Calculated properties

Compound  Space group  Method  Remark  Result
InGa3Sb2As2  R3m  DFT (PBEsol)  -  density of states N(E) averaged over approximately EF ± 0.2 eV 0.035 states/eV per atom
Mg₃ZnSe₄  No. 121  SevenNet-0 (machine-learned potential)  without LO-TO splitting  highest-frequency Γ mode without LO–TO splitting 270 1/cm
TiSi₃C₄  No. 25  DFT-LDA  -  hole eff. mass (directional harmonic avg.) 1.070 m₀
SrPt₃Cu₂  No. 191  PET-OMat-S (machine-learned potential)  without LO-TO splitting  highest-frequency Γ mode without LO–TO splitting 248 1/cm